Calculated properties

hcp Co, dilute Ga impurity by r²SCAN -> heat of solution of Ga on Co's site -0.09 eV, heat of solution of Ga on Co's site at saturation 0.29 eV, change of volume by one atom of Ga on Co's site 2.1 Å³